Within RPBE, Si$_{2}$W (I4/mmm, No. 139) (C11b structure, uniaxial strain perpendicular to (001), in-plane lattice parameters fixed) (remark: not checked against measurements; in r2SCAN an instability sets in before the peak) is found to have an ideal strength in uniaxial strain (first peak of the true stress) of 35.0 GPa and an engineering tensile strain at the peak stress of 16.3 %.

CSi (P6$_{3}$mc, No. 186) (4H polytype, uniaxial strain perpendicular to (11$\bar{2}$0), fixed lateral lattice parameters) was studied in RPBE (remark: not checked against measurements), where its ideal strength in uniaxial strain (first peak of the true stress) equals 52.7 GPa and its engineering tensile strain at the peak stress equals 27 %.

Within RPBE, Ta (Im-3m) (in uniaxial strain normal to (100), lateral lattice held) (remark: not checked against measurements; the structure may change to another form before the highest stress; in r2SCAN an instability sets in before the peak) is found to have an ideal strength in uniaxial strain (first peak of the true stress) of 32.3 GPa and an engineering tensile strain at the peak stress of 51 %.

Within HSE06 on r²SCAN geometries, N$_{4}$Si$_{3}$ (P6$_{3}$/m, No. 176) (β-Si$_{3}$N$_{4}$ structure, uniaxial strain perpendicular to (11$\bar{2}$0), in-plane lattice parameters fixed) (remark: not checked against measurements) is found to have an ideal strength in uniaxial strain (estimated at r2SCAN's peak strain) of 59.8 GPa.

AsGa (F$\bar{4}$3m, No. 216) (uniaxial strain ε$_{zz}$, z ⊥ (110), ε$_{xx}$ = ε$_{yy}$ = ε$_{xy}$ = 0) was studied in RPBE (remark: not checked against measurements), where its ideal strength in uniaxial strain (first peak of the true stress) equals 11.2 GPa and its engineering tensile strain at the peak stress equals 24 %.

Within r2SCAN, W (Im$\bar{3}$m, No. 229) (uniaxial strain ε$_{zz}$, z ⊥ (110), ε$_{xx}$ = ε$_{yy}$ = ε$_{xy}$ = 0) (remark: not checked against measurements; in r2SCAN an instability sets in before the peak) is found to have an ideal strength in uniaxial strain (first peak of the true stress) of 56.1 GPa, an engineering tensile strain at the peak stress of 27 % and a ratio of the ideal strength to the longitudinal modulus of 0.104.

Al$_{2}$O$_{3}$ (R$\bar{3}$c, No. 167) (α-Al2O3 structure type, uniaxial deformation normal to the (0001) plane, no Poisson relaxation) was studied in r2SCAN (remark: not checked against measurements; in r2SCAN an instability sets in before the peak), where its ideal strength in uniaxial strain (first peak of the true stress) equals 63.4 GPa, its engineering tensile strain at the peak stress equals 18 % and its ratio of the ideal strength to the longitudinal modulus equals 0.125.

Within PBEsol, AlN (P6$_{3}$mc, No. 186) (WZ, uniaxial strain ⊥ (11$\bar{2}$0), laterally clamped) (remark: not checked against measurements; in r2SCAN an instability sets in before the peak) is found to have an ideal strength in uniaxial strain (first peak of the true stress) of 48.4 GPa and an engineering tensile strain at the peak stress of 27 %.

GaN (P6$_{3}$mc, No. 186) (WZ, uniaxial strain ⊥ (10$\bar{1}$0), laterally clamped) was studied in r2SCAN (remark: not checked against measurements), where its ideal strength in uniaxial strain (first peak of the true stress) equals 37.3 GPa, its engineering tensile strain at the peak stress equals 16.2 % and its ratio of the ideal strength to the longitudinal modulus equals 0.103.

TiSi2 (Fddd) (C54 structure, axes b < a < c, in uniaxial strain normal to (100), lateral lattice held) was studied in PBEsol (remark: not checked against measurements), where its ideal strength in uniaxial strain (first peak of the true stress) equals 24.3 GPa and its engineering tensile strain at the peak stress equals 13.7 %.

Within PBEsol, Ge (Fd$\bar{3}$m, No. 227) (uniaxial strain ε$_{zz}$, z ⊥ (100), ε$_{xx}$ = ε$_{yy}$ = ε$_{xy}$ = 0) (remark: not checked against measurements) is found to have an ideal strength in uniaxial strain (first peak of the true stress) of 16.5 GPa and an engineering tensile strain at the peak stress of 30 %.

Within r2SCAN, SiO2 (P3121) (α-quartz structure, in uniaxial strain normal to (10-10), lateral lattice held) (remark: not checked against measurements; the crystal gives way abruptly) is found to have an ideal strength in uniaxial strain (first peak of the true stress) of 54.2 GPa and an engineering tensile strain at the peak stress of 36.8 %.